Relaxed structures from a DFT study of Mg on Ga's site next to P on N's site in GaN (P63mc)

They can include metastable forms and reference structures, such as a clean host or a free molecule. Learned potentials proposed many of the starting structures, and made any amorphous part.

A periodic cell (Ga149MgN149P, net moment 1 μB), relaxed in HSE06:
300
Lattice="15.9242 0 0 -7.9621 13.7908 0 0 0 15.534" pbc="T T T"
Ga 4.776 4.596 -0.001
Ga 11.147 4.596 -0.001
Ga 7.962 10.114 -0.001
P 0 1.839 1.898
N 6.397 1.846 1.949
N 9.527 1.846 1.949
N -3.205 7.375 1.949
N 3.205 7.375 1.949
N -4.77 10.086 1.949
N 4.769 10.086 1.949
N 3.277 1.837 1.952
N 12.647 1.837 1.952
N 4.782 4.6 1.954
N 7.962 4.601 1.952
N 11.142 4.6 1.954
N -1.638 4.677 1.952
N 1.637 4.677 1.952
N 0 7.369 1.953
N 6.373 7.353 1.952
N 9.55 7.353 1.952
N -1.593 10.113 1.951
N 1.592 10.113 1.951
N 7.962 10.107 1.954
N -6.323 12.792 1.952
N 6.322 12.792 1.952
N -3.173 12.864 1.953
N 0 12.871 1.951
N 3.172 12.864 1.953
Ga 1.821 0.787 2.636
Ga 14.102 0.787 2.636
Ga 4.839 0.913 2.591
Ga 7.962 0.917 2.591
Ga 11.084 0.913 2.591
Ga 3.189 3.68 2.588
Ga 6.374 3.681 2.586
Ga 9.55 3.681 2.586
Ga 12.735 3.68 2.588
Ga 0 3.942 2.636
Ga 4.782 6.437 2.586
Ga 7.962 6.435 2.587
Ga 11.141 6.437 2.586
Ga -1.619 6.493 2.591
Ga 1.618 6.493 2.591
Ga -3.183 9.195 2.591
Ga 0 9.203 2.587
Ga 3.182 9.195 2.591
Ga 6.37 9.188 2.586
Ga 9.553 9.188 2.586
Ga -4.741 11.901 2.591
Ga -1.584 11.947 2.587
Ga 1.584 11.947 2.587
Ga 4.74 11.901 2.591
Ga 7.962 11.947 2.588
N 4.789 0.916 4.547
N 7.962 0.916 4.545
N 11.135 0.916 4.547
N 3.184 3.677 4.546
N 6.371 3.677 4.541
N 9.552 3.677 4.541
N 12.739 3.677 4.546
N -1.596 6.447 4.547
N 1.595 6.447 4.547
N 4.777 6.437 4.541
N 7.962 6.435 4.542
N 11.146 6.437 4.541
N -3.183 9.195 4.545
N 0 9.197 4.541
N 3.182 9.195 4.545
N 6.368 9.192 4.541
N 9.555 9.192 4.541
N -4.769 11.943 4.547
N -1.59 11.95 4.541
N 1.589 11.95 4.541
N 4.768 11.943 4.547
N 7.962 11.952 4.546
N 1.623 0.901 4.57
N 14.3 0.901 4.57
N 0 3.714 4.57
Ga 0 1.839 5.142
Ga 3.206 1.845 5.196
Ga 6.376 1.841 5.182
Ga 9.547 1.841 5.182
Ga 12.717 1.845 5.196
Ga -1.609 4.613 5.196
Ga 1.608 4.613 5.196
Ga 4.782 4.6 5.174
Ga 7.962 4.598 5.177
Ga 11.142 4.6 5.174
Ga -3.191 7.36 5.182
Ga 0 7.362 5.18
Ga 3.19 7.36 5.182
Ga 6.371 7.354 5.177
Ga 9.553 7.354 5.177
Ga -4.776 10.106 5.182
Ga -1.592 10.114 5.18
Ga 1.591 10.114 5.18
Ga 4.775 10.106 5.182
Ga 7.962 10.107 5.174
Ga -6.364 12.849 5.196
Ga 6.364 12.849 5.196
Ga -3.179 12.868 5.18
Ga 0 12.87 5.18
Ga 3.178 12.868 5.18
N 0 1.839 7.107
N 3.188 1.839 7.142
N 6.371 1.84 7.132
N 9.552 1.84 7.133
N 12.735 1.839 7.142
N -1.595 4.599 7.142
N 1.594 4.599 7.142
N 4.78 4.599 7.127
N 7.962 4.598 7.13
N 11.143 4.599 7.127
N -3.188 7.356 7.133
N 0 7.358 7.131
N 3.187 7.356 7.133
N 6.37 7.354 7.13
N 9.553 7.354 7.13
N -4.778 10.11 7.132
N -1.593 10.113 7.132
N 1.592 10.113 7.132
N 4.777 10.11 7.133
N 7.962 10.109 7.127
N -6.369 12.868 7.142
N -3.183 12.87 7.131
N 0 12.871 7.132
N 3.182 12.87 7.131
N 6.368 12.868 7.142
Ga 1.587 0.922 7.767
Ga 4.783 0.916 7.768
Ga 7.962 0.918 7.768
Ga 11.14 0.916 7.768
Ga 14.336 0.922 7.767
Ga 0 3.672 7.767
Ga 3.192 3.681 7.767
Ga 6.371 3.679 7.767
Ga 9.553 3.679 7.767
Ga 12.732 3.681 7.767
Ga -1.593 6.442 7.768
Ga 1.592 6.442 7.768
Ga 4.779 6.436 7.767
Ga 7.962 6.435 7.766
Ga 11.144 6.436 7.767
Ga -3.185 9.194 7.768
Ga 0 9.196 7.768
Ga 3.184 9.194 7.768
Ga 6.37 9.192 7.767
Ga 9.553 9.192 7.767
Ga -4.772 11.948 7.768
Ga 4.771 11.948 7.768
Ga 7.962 11.944 7.767
Ga -1.591 11.951 7.768
Ga 1.59 11.951 7.768
N 1.587 0.922 9.728
N 4.782 0.916 9.715
N 7.962 0.918 9.718
N 11.141 0.916 9.715
N 14.337 0.922 9.728
N 0 3.671 9.728
N 3.191 3.681 9.713
N 6.37 3.678 9.718
N 9.553 3.678 9.718
N 12.733 3.681 9.713
N -1.593 6.442 9.715
N 1.592 6.442 9.715
N 4.778 6.436 9.718
N 7.962 6.435 9.718
N 11.145 6.436 9.718
N -3.184 9.194 9.718
N 0 9.195 9.719
N 3.184 9.194 9.718
N 6.37 9.192 9.718
N 9.554 9.192 9.718
N -4.772 11.949 9.715
N 4.771 11.949 9.715
N 7.962 11.945 9.713
N -1.592 11.951 9.719
N 1.591 11.951 9.719
Ga 3.194 1.842 10.34
Ga 12.729 1.842 10.34
Ga -1.601 4.603 10.34
Ga 1.6 4.603 10.34
Ga -6.369 12.861 10.34
Ga 6.368 12.861 10.34
Ga 0 1.839 10.391
Ga 6.372 1.84 10.354
Ga 9.552 1.84 10.354
Ga 4.78 4.599 10.358
Ga 7.962 4.597 10.356
Ga 11.143 4.599 10.358
Ga -3.187 7.356 10.354
Ga 0 7.357 10.356
Ga 3.187 7.356 10.354
Ga 6.37 7.355 10.356
Ga 9.554 7.355 10.356
Ga -4.777 10.11 10.354
Ga -1.593 10.113 10.356
Ga 1.592 10.113 10.356
Ga 4.777 10.11 10.354
Ga 7.962 10.109 10.358
Ga -3.183 12.87 10.356
Ga 0 12.871 10.356
Ga 3.182 12.87 10.356
N 3.211 1.848 12.284
N 6.375 1.842 12.304
N 9.548 1.842 12.304
N 12.713 1.848 12.284
N -1.614 4.615 12.284
N 1.613 4.615 12.284
N 4.78 4.599 12.309
N 7.962 4.598 12.307
N 11.143 4.599 12.309
N -3.191 7.359 12.304
N 0 7.357 12.306
N 3.19 7.359 12.304
N 6.37 7.354 12.307
N 9.553 7.354 12.307
N -4.777 10.106 12.304
N -1.593 10.113 12.306
N 1.592 10.113 12.306
N 4.776 10.106 12.304
N 7.962 10.109 12.309
N -6.365 12.844 12.284
N 6.364 12.844 12.284
N -3.184 12.87 12.306
N 0 12.871 12.306
N 3.183 12.87 12.306
N 0 1.839 12.385
Ga 1.661 0.88 12.906
Ga 4.791 0.919 12.944
Ga 7.962 0.919 12.942
Ga 11.133 0.919 12.944
Ga 14.263 0.88 12.906
Ga 3.187 3.679 12.944
Ga 6.371 3.678 12.944
Ga 9.552 3.678 12.944
Ga 12.736 3.679 12.944
Ga 0 3.756 12.906
Ga -1.599 6.448 12.944
Ga 1.599 6.448 12.944
Ga 4.779 6.437 12.944
Ga 7.962 6.435 12.943
Ga 11.145 6.437 12.944
Ga -3.185 9.194 12.942
Ga 0 9.195 12.944
Ga 3.184 9.194 12.942
Ga 6.369 9.192 12.944
Ga 9.554 9.192 12.944
Ga -4.77 11.94 12.944
Ga 4.769 11.94 12.944
Ga 7.962 11.949 12.944
Ga -1.591 11.951 12.944
Ga 1.591 11.951 12.944
N 1.721 0.845 14.836
N 14.203 0.845 14.836
N 0 3.826 14.836
N 4.81 0.916 14.893
N 7.962 0.917 14.891
N 11.114 0.916 14.893
Mg 0 1.839 14.94
N 3.184 3.677 14.899
N 6.371 3.68 14.897
N 9.552 3.68 14.897
N 12.74 3.677 14.899
N 4.78 6.436 14.897
N 7.962 6.435 14.895
N 11.143 6.436 14.897
N -1.606 6.465 14.893
N 1.606 6.465 14.893
N -3.183 9.195 14.891
N 0 9.199 14.895
N 3.182 9.195 14.891
N 6.37 9.191 14.897
N 9.553 9.191 14.897
N -4.759 11.925 14.893
N -1.588 11.949 14.895
N 1.587 11.949 14.895
N 4.758 11.925 14.893
N 7.962 11.953 14.899
Ga 3.205 1.825 15.523
Ga 6.381 1.84 15.529
Ga 9.542 1.84 15.529
Ga 12.718 1.825 15.523
Ga -1.592 4.621 15.523
Ga 1.591 4.621 15.523
Ga 7.962 4.599 15.532
Ga -3.193 7.365 15.529
Ga 0 7.36 15.527
Ga 3.192 7.365 15.529
Ga 6.372 7.353 15.532
Ga 9.552 7.353 15.532
Ga -4.773 10.102 15.529
Ga -1.593 10.113 15.529
Ga 1.592 10.113 15.529
Ga 4.772 10.102 15.529
Ga -6.348 12.86 15.523
Ga -3.181 12.869 15.527
Ga 0 12.871 15.529
Ga 3.18 12.869 15.527
Ga 6.348 12.86 15.523

A periodic cell (Ga149MgN149P, charge -1), relaxed in HSE06:
300
Lattice="15.9242 0 0 -7.9621 13.7908 0 0 0 15.534" pbc="T T T"
Ga 4.769 4.592 -0.001
Ga 7.962 4.599 -0.001
Ga 11.155 4.592 -0.001
Ga 6.371 7.354 -0.001
Ga 9.553 7.354 -0.001
Ga 7.962 10.123 -0.001
P 0 1.839 1.836
N 3.267 1.833 1.954
N 6.394 1.844 1.951
N 9.529 1.844 1.951
N 12.657 1.833 1.954
N 4.779 4.598 1.955
N 7.962 4.601 1.953
N 11.144 4.598 1.955
N -1.629 4.671 1.954
N 1.628 4.671 1.954
N -3.203 7.374 1.951
N 0 7.37 1.953
N 3.202 7.374 1.951
N 6.373 7.353 1.953
N 9.551 7.353 1.953
N -4.77 10.089 1.951
N -1.593 10.113 1.952
N 1.592 10.113 1.952
N 4.769 10.089 1.951
N 7.962 10.11 1.955
N -6.324 12.803 1.954
N 6.323 12.803 1.954
N -3.172 12.864 1.953
N 0 12.871 1.952
N 3.171 12.864 1.953
Ga 4.825 0.915 2.589
Ga 7.962 0.918 2.59
Ga 11.099 0.915 2.589
Ga 3.177 3.673 2.582
Ga 6.37 3.68 2.585
Ga 9.553 3.68 2.585
Ga 12.747 3.673 2.582
Ga 4.779 6.436 2.585
Ga 7.962 6.436 2.587
Ga 11.144 6.435 2.585
Ga -1.613 6.479 2.589
Ga 1.612 6.479 2.589
Ga -3.184 9.195 2.591
Ga 0 9.201 2.586
Ga 3.183 9.195 2.591
Ga 6.371 9.192 2.585
Ga 9.553 9.192 2.585
Ga -4.75 11.913 2.589
Ga -1.587 11.948 2.586
Ga 1.586 11.948 2.586
Ga 4.749 11.913 2.589
Ga 7.962 11.961 2.582
Ga 1.76 0.822 2.655
Ga 14.163 0.822 2.655
Ga 0 3.872 2.655
N 4.792 0.916 4.547
N 7.962 0.916 4.545
N 11.131 0.916 4.547
N 3.184 3.677 4.546
N 6.372 3.678 4.541
N 9.552 3.678 4.541
N 12.739 3.677 4.546
N 4.778 6.438 4.541
N 7.962 6.436 4.542
N 11.145 6.438 4.541
N -1.598 6.45 4.547
N 1.597 6.45 4.547
N -3.183 9.195 4.545
N 0 9.198 4.542
N 3.182 9.195 4.545
N 6.368 9.192 4.541
N 9.555 9.192 4.541
N -4.767 11.941 4.547
N -1.589 11.95 4.542
N 1.588 11.95 4.542
N 4.767 11.941 4.547
N 7.962 11.952 4.546
N 1.636 0.894 4.601
N 14.288 0.894 4.601
N 0 3.728 4.601
Ga 0 1.839 5.121
Ga 3.206 1.842 5.198
Ga 6.376 1.84 5.18
Ga 9.548 1.84 5.18
Ga 12.718 1.842 5.198
Ga -1.607 4.614 5.198
Ga 1.606 4.614 5.198
Ga 4.779 4.598 5.171
Ga 7.962 4.598 5.176
Ga 11.145 4.598 5.171
Ga -3.19 7.36 5.18
Ga 0 7.361 5.178
Ga 3.189 7.36 5.18
Ga 6.37 7.355 5.176
Ga 9.553 7.355 5.176
Ga -4.776 10.107 5.18
Ga -1.592 10.114 5.179
Ga 1.591 10.114 5.179
Ga 4.775 10.107 5.18
Ga 7.962 10.111 5.171
Ga -6.363 12.851 5.198
Ga -3.181 12.869 5.178
Ga 0 12.87 5.179
Ga 3.18 12.869 5.178
Ga 6.362 12.851 5.198
N 0 1.839 7.104
N 3.195 1.842 7.146
N 6.373 1.841 7.132
N 9.55 1.841 7.132
N 12.729 1.842 7.146
N -1.601 4.604 7.146
N 1.6 4.604 7.146
N 4.783 4.601 7.125
N 7.962 4.598 7.13
N 11.14 4.601 7.125
N -3.189 7.358 7.132
N 0 7.359 7.13
N 3.188 7.358 7.132
N 6.37 7.355 7.13
N 9.553 7.355 7.13
N -4.778 10.109 7.132
N -1.593 10.113 7.132
N 1.592 10.113 7.132
N 4.777 10.109 7.132
N 7.962 10.106 7.125
N -6.368 12.861 7.146
N -3.182 12.869 7.13
N 0 12.871 7.132
N 3.181 12.869 7.13
N 6.367 12.861 7.146
Ga 1.587 0.923 7.755
Ga 4.784 0.916 7.767
Ga 7.962 0.919 7.769
Ga 11.139 0.916 7.767
Ga 14.337 0.923 7.755
Ga 0 3.671 7.755
Ga 3.193 3.683 7.765
Ga 6.37 3.679 7.767
Ga 9.553 3.679 7.767
Ga 12.73 3.683 7.765
Ga -1.594 6.443 7.767
Ga 1.593 6.444 7.767
Ga 4.779 6.436 7.767
Ga 7.962 6.436 7.767
Ga 11.144 6.436 7.767
Ga -3.185 9.194 7.769
Ga 0 9.195 7.769
Ga 3.184 9.194 7.769
Ga 6.37 9.192 7.767
Ga 9.553 9.192 7.767
Ga -4.771 11.947 7.767
Ga 4.771 11.947 7.767
Ga 7.962 11.942 7.765
Ga -1.592 11.951 7.769
Ga 1.591 11.951 7.769
N 1.59 0.92 9.714
N 4.786 0.915 9.713
N 7.962 0.919 9.719
N 11.137 0.915 9.713
N 14.333 0.92 9.714
N 0 3.676 9.714
N 3.194 3.683 9.708
N 6.371 3.678 9.719
N 9.553 3.678 9.719
N 12.729 3.683 9.708
N -1.593 6.446 9.713
N 1.592 6.446 9.713
N 4.778 6.436 9.719
N 7.962 6.436 9.719
N 11.145 6.436 9.719
N -3.185 9.194 9.719
N 0 9.196 9.72
N 3.184 9.194 9.719
N 6.369 9.192 9.719
N 9.554 9.192 9.719
N -4.769 11.947 9.713
N 4.768 11.947 9.713
N 7.962 11.941 9.708
N -1.591 11.951 9.72
N 1.59 11.951 9.72
Ga 3.194 1.843 10.332
Ga 12.73 1.843 10.332
Ga -1.601 4.603 10.332
Ga 1.6 4.603 10.332
Ga -6.369 12.861 10.332
Ga 6.368 12.861 10.332
Ga -0.001 1.839 10.37
Ga 6.371 1.839 10.357
Ga 9.552 1.839 10.357
Ga 4.779 4.598 10.359
Ga 7.962 4.597 10.357
Ga 11.144 4.598 10.359
Ga -3.187 7.356 10.357
Ga 0 7.357 10.358
Ga 3.186 7.356 10.357
Ga 6.369 7.355 10.357
Ga 9.554 7.355 10.357
Ga -4.777 10.112 10.357
Ga -1.593 10.113 10.357
Ga 1.592 10.113 10.357
Ga 4.776 10.112 10.357
Ga 7.962 10.111 10.359
Ga -3.184 12.871 10.358
Ga 0 12.871 10.357
Ga 3.183 12.871 10.358
N 0 1.839 12.34
N 6.375 1.841 12.305
N 9.548 1.841 12.305
N 3.213 1.851 12.269
N 12.71 1.851 12.269
N -1.618 4.616 12.269
N 1.617 4.616 12.269
N 4.781 4.599 12.309
N 7.962 4.598 12.309
N 11.142 4.599 12.309
N -3.19 7.359 12.305
N 0 7.356 12.307
N 3.189 7.359 12.305
N 6.37 7.355 12.309
N 9.553 7.355 12.309
N -4.777 10.107 12.305
N -1.593 10.113 12.308
N 1.592 10.113 12.308
N 4.776 10.107 12.305
N 7.962 10.109 12.309
N -6.366 12.84 12.269
N 6.365 12.84 12.269
N -3.185 12.871 12.307
N 0 12.871 12.308
N 3.184 12.871 12.307
Ga 1.651 0.885 12.89
Ga 4.783 0.922 12.947
Ga 7.962 0.92 12.945
Ga 11.141 0.922 12.947
Ga 14.272 0.885 12.89
Ga -0.001 3.746 12.89
Ga 3.182 3.676 12.942
Ga 6.369 3.678 12.947
Ga 9.554 3.678 12.947
Ga 12.741 3.676 12.942
Ga -1.598 6.44 12.947
Ga 1.597 6.44 12.947
Ga 4.777 6.436 12.947
Ga 7.962 6.436 12.945
Ga 11.146 6.436 12.947
Ga -3.186 9.194 12.945
Ga 0 9.193 12.946
Ga 3.185 9.194 12.945
Ga 6.369 9.194 12.947
Ga 9.554 9.194 12.947
Ga -4.777 11.946 12.947
Ga 4.776 11.946 12.947
Ga -1.593 11.952 12.946
Ga 1.592 11.952 12.946
Ga 7.962 11.955 12.942
N 1.734 0.838 14.786
N 14.19 0.838 14.786
N 0 3.841 14.786
N 4.808 0.918 14.894
N 7.962 0.918 14.894
N 11.115 0.918 14.894
N 3.181 3.676 14.897
N 6.371 3.681 14.899
N 9.553 3.681 14.899
N 12.742 3.676 14.897
N 4.78 6.436 14.899
N 7.962 6.436 14.897
N 11.143 6.436 14.899
N -1.608 6.463 14.894
N 1.607 6.463 14.894
N -3.184 9.195 14.894
N 0 9.199 14.897
N 3.183 9.195 14.894
N 6.371 9.191 14.899
N 9.552 9.191 14.899
N -4.761 11.925 14.894
N -1.589 11.95 14.897
N 1.588 11.95 14.897
N 4.76 11.926 14.894
N 7.962 11.956 14.897
Mg 0 1.839 15.029
Ga 3.184 1.818 15.523
Ga 6.377 1.84 15.532
Ga 9.546 1.84 15.532
Ga 12.74 1.818 15.523
Ga -1.574 4.607 15.523
Ga 1.573 4.607 15.523
Ga -3.19 7.362 15.532
Ga 0 7.355 15.526
Ga 3.189 7.362 15.532
Ga -4.774 10.106 15.532
Ga -1.594 10.113 15.53
Ga 1.593 10.113 15.53
Ga 4.773 10.106 15.532
Ga -6.353 12.883 15.523
Ga -3.185 12.871 15.526
Ga 0 12.872 15.53
Ga 3.185 12.871 15.526
Ga 6.352 12.883 15.523

A periodic cell (Ga149MgN149P, net moment 1 μB), relaxed in DD-r2SCAN (18.4% exact exchange):
300
Lattice="15.8551 0 0 -7.9275 13.7309 0 0 0 15.4707" pbc="T T T"
Ga 4.755 4.577 -0.001
Ga 11.098 4.577 -0.001
Ga 7.927 10.07 -0.001
P -0.001 1.831 1.891
N 3.263 1.83 1.944
N 6.369 1.838 1.941
N 9.485 1.838 1.941
N 12.591 1.83 1.944
N 4.761 4.58 1.945
N 7.927 4.582 1.943
N 11.093 4.58 1.945
N -1.632 4.658 1.944
N 1.63 4.658 1.944
N -3.192 7.343 1.941
N -0.001 7.337 1.945
N 3.191 7.343 1.941
N 6.345 7.321 1.943
N 9.508 7.321 1.943
N -4.75 10.042 1.941
N 4.748 10.042 1.941
N -1.586 10.069 1.943
N 1.585 10.069 1.943
N 7.927 10.064 1.945
N -6.296 12.736 1.944
N 6.294 12.736 1.944
N -3.16 12.809 1.945
N -0.001 12.816 1.943
N 3.158 12.809 1.945
Ga 1.813 0.784 2.624
Ga 14.041 0.784 2.624
Ga 4.819 0.909 2.581
Ga 7.927 0.913 2.581
Ga 11.035 0.909 2.581
Ga 3.175 3.664 2.577
Ga 6.346 3.665 2.576
Ga 9.508 3.665 2.576
Ga 12.679 3.664 2.577
Ga -0.001 3.925 2.624
Ga 4.761 6.41 2.576
Ga 7.927 6.408 2.577
Ga 11.092 6.41 2.576
Ga -1.612 6.465 2.581
Ga 1.611 6.465 2.581
Ga 6.342 9.148 2.576
Ga 9.511 9.148 2.576
Ga -3.17 9.155 2.581
Ga -0.001 9.164 2.576
Ga 3.168 9.155 2.581
Ga -4.72 11.849 2.581
Ga 4.719 11.849 2.581
Ga -1.578 11.895 2.576
Ga 1.576 11.895 2.576
Ga 7.927 11.895 2.577
N 4.768 0.913 4.528
N 7.927 0.913 4.526
N 11.086 0.913 4.528
N 3.17 3.662 4.526
N 6.343 3.661 4.522
N 9.511 3.661 4.522
N 12.684 3.662 4.526
N -1.59 6.42 4.528
N 1.588 6.42 4.528
N 4.756 6.41 4.522
N 7.927 6.408 4.523
N 11.097 6.41 4.522
N -3.169 9.155 4.526
N -0.001 9.158 4.522
N 3.168 9.155 4.526
N 6.34 9.153 4.522
N 9.514 9.153 4.522
N -4.749 11.892 4.528
N -1.583 11.898 4.522
N 1.582 11.898 4.522
N 4.747 11.892 4.528
N 7.927 11.901 4.526
N 1.616 0.898 4.55
N 14.238 0.898 4.55
N -0.001 3.698 4.55
Ga -0.001 1.831 5.123
Ga 3.192 1.837 5.175
Ga 6.348 1.833 5.161
Ga 9.505 1.833 5.161
Ga 12.662 1.837 5.175
Ga -1.602 4.593 5.175
Ga 1.601 4.593 5.175
Ga 4.761 4.58 5.153
Ga 7.927 4.579 5.156
Ga 11.093 4.58 5.153
Ga -3.177 7.328 5.161
Ga -0.001 7.33 5.159
Ga 3.176 7.328 5.161
Ga 6.343 7.323 5.156
Ga 9.511 7.323 5.156
Ga -4.756 10.062 5.161
Ga -1.585 10.07 5.159
Ga 1.584 10.07 5.159
Ga 4.754 10.062 5.161
Ga 7.927 10.064 5.153
Ga -6.337 12.794 5.175
Ga -3.165 12.812 5.159
Ga -0.001 12.814 5.159
Ga 3.164 12.812 5.159
Ga 6.336 12.794 5.175
N -0.001 1.831 7.079
N 3.174 1.832 7.113
N 6.343 1.833 7.103
N 9.51 1.833 7.103
N 12.68 1.832 7.113
N -1.588 4.58 7.113
N 1.587 4.58 7.113
N 4.759 4.579 7.097
N 7.927 4.578 7.1
N 11.095 4.579 7.097
N -3.174 7.324 7.103
N -0.001 7.326 7.101
N 3.173 7.324 7.103
N 6.342 7.323 7.1
N 9.512 7.323 7.1
N -4.758 10.067 7.103
N -1.586 10.07 7.102
N 1.585 10.07 7.102
N 4.756 10.067 7.103
N 7.927 10.066 7.097
N -6.342 12.812 7.113
N -3.169 12.814 7.101
N -0.001 12.816 7.102
N 3.168 12.814 7.101
N 6.34 12.812 7.113
Ga 1.58 0.918 7.736
Ga 4.762 0.912 7.736
Ga 7.927 0.915 7.737
Ga 11.092 0.912 7.736
Ga 14.274 0.918 7.736
Ga -0.001 3.656 7.736
Ga 3.177 3.666 7.736
Ga 6.343 3.663 7.736
Ga 9.511 3.663 7.736
Ga 12.676 3.666 7.736
Ga -1.587 6.415 7.736
Ga 1.585 6.415 7.736
Ga 4.758 6.408 7.736
Ga 7.927 6.408 7.735
Ga 11.096 6.408 7.736
Ga -3.171 9.154 7.737
Ga -0.001 9.156 7.737
Ga 3.17 9.154 7.737
Ga 6.342 9.152 7.736
Ga 9.512 9.152 7.736
Ga -4.751 11.897 7.736
Ga -1.585 11.899 7.737
Ga 1.583 11.899 7.737
Ga 4.75 11.897 7.736
Ga 7.927 11.892 7.736
N 1.579 0.919 9.689
N 4.761 0.912 9.675
N 7.927 0.915 9.678
N 11.092 0.912 9.675
N 14.274 0.919 9.689
N -0.001 3.655 9.689
N 3.177 3.665 9.673
N 6.342 3.663 9.678
N 9.512 3.663 9.678
N 12.677 3.665 9.673
N -1.586 6.414 9.675
N 1.585 6.414 9.675
N 4.757 6.408 9.678
N 7.927 6.408 9.678
N 11.097 6.408 9.678
N -3.171 9.155 9.678
N -0.001 9.155 9.679
N 3.169 9.155 9.678
N 6.342 9.153 9.678
N 9.512 9.153 9.678
N -4.752 11.897 9.675
N -1.585 11.9 9.679
N 1.584 11.9 9.679
N 4.75 11.897 9.675
N 7.927 11.893 9.673
Ga 3.18 1.835 10.298
Ga 6.344 1.832 10.312
Ga 9.51 1.832 10.312
Ga 12.673 1.835 10.298
Ga -1.595 4.584 10.298
Ga 1.593 4.584 10.298
Ga 4.759 4.579 10.316
Ga 7.927 4.578 10.314
Ga 11.094 4.579 10.316
Ga -3.174 7.325 10.312
Ga -0.001 7.326 10.314
Ga 3.172 7.325 10.312
Ga 6.342 7.323 10.314
Ga 9.512 7.323 10.314
Ga -4.757 10.067 10.312
Ga -1.586 10.07 10.314
Ga 1.585 10.07 10.314
Ga 4.756 10.067 10.312
Ga 7.927 10.066 10.316
Ga -6.341 12.805 10.298
Ga -3.17 12.814 10.314
Ga -0.001 12.815 10.314
Ga 3.168 12.814 10.314
Ga 6.34 12.805 10.298
Ga -0.001 1.831 10.351
N 3.197 1.84 12.233
N 12.657 1.84 12.233
N -1.608 4.595 12.233
N 1.606 4.595 12.233
N -6.338 12.788 12.233
N 6.336 12.788 12.233
N -0.001 1.831 12.337
N 6.348 1.834 12.253
N 9.506 1.834 12.253
N 4.759 4.579 12.258
N 7.927 4.579 12.257
N 11.094 4.579 12.258
N -3.178 7.327 12.253
N -0.001 7.325 12.256
N 3.176 7.327 12.253
N 6.343 7.323 12.257
N 9.511 7.323 12.257
N -4.757 10.062 12.253
N -1.586 10.07 12.256
N 1.585 10.07 12.256
N 4.755 10.062 12.253
N 7.927 10.066 12.258
N -3.17 12.815 12.256
N -0.001 12.815 12.256
N 3.169 12.815 12.256
Ga 1.655 0.875 12.854
Ga 4.77 0.915 12.892
Ga 7.927 0.915 12.889
Ga 11.084 0.915 12.892
Ga 14.199 0.875 12.854
Ga -0.001 3.742 12.854
Ga 3.173 3.663 12.891
Ga 6.343 3.663 12.892
Ga 9.51 3.663 12.892
Ga 12.68 3.663 12.891
Ga -1.593 6.42 12.892
Ga 1.592 6.42 12.892
Ga 4.758 6.409 12.892
Ga 7.927 6.408 12.891
Ga 11.096 6.409 12.892
Ga -3.171 9.154 12.889
Ga -0.001 9.156 12.891
Ga 3.17 9.154 12.889
Ga 6.341 9.152 12.892
Ga 9.512 9.152 12.892
Ga -4.75 11.888 12.892
Ga -1.585 11.899 12.891
Ga 1.583 11.899 12.891
Ga 4.748 11.888 12.892
Ga 7.927 11.897 12.891
N 1.715 0.841 14.775
N 14.139 0.841 14.775
N 4.789 0.912 14.832
N 7.927 0.913 14.831
N 11.065 0.912 14.832
N 3.17 3.661 14.838
N 6.343 3.664 14.836
N 9.51 3.664 14.836
N 12.684 3.661 14.838
N -0.001 3.812 14.775
N -1.6 6.438 14.832
N 1.599 6.438 14.832
N 4.759 6.408 14.836
N 7.927 6.408 14.834
N 11.095 6.408 14.836
N -3.169 9.155 14.831
N -0.001 9.159 14.834
N 3.168 9.155 14.831
N 6.342 9.151 14.836
N 9.511 9.151 14.836
N -4.738 11.873 14.832
N -1.582 11.898 14.834
N 1.58 11.898 14.834
N 4.736 11.873 14.832
N 7.927 11.901 14.838
Mg -0.001 1.831 14.869
Ga 3.192 1.818 15.46
Ga 6.354 1.833 15.467
Ga 9.5 1.833 15.467
Ga 12.662 1.818 15.46
Ga -1.586 4.602 15.46
Ga 1.584 4.602 15.46
Ga 7.927 4.58 15.469
Ga -3.179 7.333 15.467
Ga -0.001 7.328 15.464
Ga 3.178 7.333 15.467
Ga 6.344 7.322 15.469
Ga 9.51 7.322 15.469
Ga -4.753 10.058 15.467
Ga -1.586 10.069 15.466
Ga 1.585 10.069 15.466
Ga 4.751 10.058 15.467
Ga -6.321 12.804 15.46
Ga -3.167 12.813 15.464
Ga -0.001 12.816 15.466
Ga 3.166 12.813 15.464
Ga 6.319 12.804 15.46
